GW (G₀W₀@LDA) run on CuAu-ordered AlGaAs2 [P-4m2] finished: calculated E_gap = 1.3 eV
rev-vdW-DF2 run on VReS2Se2 [P-6m2] finished: mass density = 6.718 g/cm³, average nearest-neighbour interatomic distance = 2.441 angstrom, lattice parameter a = 3.286 angstrom, length of lattice vector c = 12.14 angstrom, mean bond length between the V site and its 6 nearest neighbours = 2.480 angstrom
PET-OMat-S (machine-learned potential) run on CuBiOTe [P4/nmm], +1% (001) biaxial strain finished: strain energy = 1.529 meV per atom, ⟨σ∥⟩ (tension positive) = 1.218 GPa
PBEsol run on CoNiB [Ima2] finished: magnetization M = 0.1 μB per atom